DFT results

We ran N12 on neutral Li at an interstitial site (Li<sub>i</sub>) in Ga<sub>6</sub>N<sub>3</sub>P<sub>2</sub>As (space group Pm) (supercell of 24 atoms) and found that its density of states within about 0.4 eV of the Fermi level is 0.124 states/eV per atom.
We ran r²SCAN+D3(BJ) on a neutral Te monovacancy (VTe) (site 4 of 4) in Hf<sub>2</sub>NbSe<sub>2</sub>Te<sub>4</sub> (space group P3m1) (supercell of 36 atoms) and found that its density of states within about 0.4 eV of the Fermi level is 0.418 states/eV per atom.
We ran DFT (PBEsol) on RhPd<sub>3</sub>Te<sub>6</sub> (space group R3) (remark: doubtful) and found that its density of states within about 0.4 eV of the Fermi level is 0.482 states/eV per atom.
We ran AM05 on FeMn<sub>2</sub>Pd<sub>2</sub>Ni<sub>3</sub> (space group P2/m) (remark: not the ground state) and found that its density of states within about 0.4 eV of the Fermi level is 0.938 states/eV per atom, its spin polarisation near the Fermi level is -45.71 % and its largest spin moment on one atom is 3.539 μB.
We ran r2SCAN meta-GGA on In substituting for Zn (4-fold site) in Ba2AgZn3Sb4 (space group C222) (1 in 9) (remark: doubtful: the cells may differ in a second way, such as a distortion that only some of them made, so their differences needn't come from the stated change) and found that its density of states within about 0.4 eV of the Fermi level is 0.199 states/eV per atom.
We ran r²SCAN+D3(BJ)-ATM on BaSrCa2Pt (space group P2/m) and found that its density of states within about 0.4 eV of the Fermi level is 0.761 states/eV per atom.
We ran v2-sregTM on Hf<sub>2</sub>TiRh<sub>2</sub>NiAl<sub>3</sub> (space group Amm2) and found that its density of states within about 0.4 eV of the Fermi level is 0.505 states/eV per atom.
When a neutral Zr monovacancy (VZr) (15-fold site) in Zr<sub>3</sub>Pd<sub>2</sub>Zn<sub>7</sub> (space group C2/m) (supercell of 36 atoms) is calculated with HISS, the density of states within about 0.4 eV of the Fermi level is 0.537 states/eV per atom.
We ran LDA (VWN) on a Cu atom occupying a Zn lattice site (CuZn) in Nb<sub>2</sub>MoZn (space group P4/mmm) (25% Cu doping) and found that its density of states within about 0.4 eV of the Fermi level is 0.615 states/eV per atom.
We ran HSE06 hybrid DFT on Hf<sub>13</sub>Re<sub>2</sub>Te<sub>10</sub> (space group P1) (closely spaced impurity pair) and found that its density of states within about 0.4 eV of the Fermi level is 0.314 states/eV per atom.
We ran r²SCAN+rVV10 on a Ni atom occupying a Pt lattice site (NiPt) (site 5 of 6) in Pt<sub>6</sub>Pd<sub>4</sub>Si<sub>5</sub> (space group C2) (site fraction 1/12) and found that its density of states within about 0.4 eV of the Fermi level is 0.347 states/eV per atom.
When CrRu<sub>5</sub> (space group P-62m) is calculated with DFT-LDA, the density of states within about 0.4 eV of the Fermi level is 0.934 states/eV per atom.
We ran DFT (PBEsol) on TaRh<sub>6</sub>Pt<sub>5</sub> (space group Cmmm) and found that its density of states within about 0.4 eV of the Fermi level is 1.128 states/eV per atom.
We ran optPBE-vdW on Sc<sub>3</sub>RuCoAl<sub>4</sub> (space group P-6) and found that its density of states within about 0.4 eV of the Fermi level is 0.603 states/eV per atom.
We ran DFT (PBEsol) on MoRh<sub>2</sub> (space group Cmcm) and found that its density of states within about 0.4 eV of the Fermi level is 0.778 states/eV per atom.
When Hf<sub>5</sub>CdSi<sub>4</sub> (space group P1) (closely spaced impurity pair) is calculated with DFT (PBEsol), the density of states within about 0.4 eV of the Fermi level is 0.503 states/eV per atom.
We ran vdW-DF3-opt2 on a Ti atom occupying a W lattice site (TiW) (site 2 of 2) in Ta<sub>5</sub>W<sub>2</sub>CN<sub>6</sub> (space group P3m1) (25% Ti doping) and found that its density of states within about 0.4 eV of the Fermi level is 0.306 states/eV per atom.
When a Co atom occupying a Rh lattice site (CoRh) (14-fold site) in Sc<sub>2</sub>FeRh<sub>5</sub>B<sub>2</sub> (space group P4/mbm) (site fraction 1/20) is calculated with r2SCAN meta-GGA, the density of states within about 0.4 eV of the Fermi level is 0.331 states/eV per atom, the spin polarisation near the Fermi level is -11.02 %, the net spin moment of the cell is 18.67 μB and the largest spin moment on one atom is 3.388 μB.
We ran r2SCAN meta-GGA on a Ge atom occupying a Bi lattice site (GeBi) in Ti<sub>6</sub>PdBi (space group Pm-3) (site fraction 1/4) and found that its density of states within about 0.4 eV of the Fermi level is 1.042 states/eV per atom.
We ran r2SCAN meta-GGA on Mg substituting for Na in Na2RuF6 (space group P-31m) (1 in 6) and found that its density of states within about 0.4 eV of the Fermi level is 0.240 states/eV per atom, its spin polarisation near the Fermi level is -99.98 %, its net spin moment of the cell is 5 μB and its largest spin moment on one atom is 1.118 μB.
We ran r2SCAN meta-GGA on a Hf atom occupying an Y lattice site (HfY) in YSc<sub>2</sub>Pd<sub>4</sub>In (space group R-3m) (site fraction 1/4) and found that its density of states within about 0.4 eV of the Fermi level is 0.548 states/eV per atom.
We ran r²SCAN+D3(BJ) on BaCa<sub>3</sub>La<sub>2</sub>N<sub>4</sub> (space group Pm) and found that its density of states within about 0.4 eV of the Fermi level is 0.218 states/eV per atom and its energy of mixing from Ca2LaN2 and Ba2LaN2 in the R-3m structure is 11.91 meV/atom.
We ran HSE03 on TaZn7 (space group Fm-3m) and found that its density of states within about 0.4 eV of the Fermi level is 0.261 states/eV per atom.
When a neutral C monovacancy (VC) (site 5 of 5) in Si<sub>7</sub>C<sub>5</sub> (space group Pm) (supercell of 24 atoms) is calculated with GFN1-xTB (tight binding), the density of states within about 0.4 eV of the Fermi level is 0.216 states/eV per atom.